Within LAK on r2SCAN geometries, an O atom (bonded to 3 In and 1 Ga; 3.43 Å from the defect) at interstitial H (charge -1; as a hydroxyl; nearest metals In at 2.5 Å, In at 2.7 Å, Zn at 2.8 Å, In at 2.8 Å and In at 3.1 Å) in amorphous InGaZnO4 with a low mass density of 5.24 g cm⁻³ (remark: such values missed their lab check; a learned potential made the glass; metals trap two of the electrons, and in HSE06 such forms are almost never as stable as charge +1; includes a lasting rearrangement of the glass) is found to have a ¹⁷O quadrupolar coupling constant C_Q of -2.73 MHz.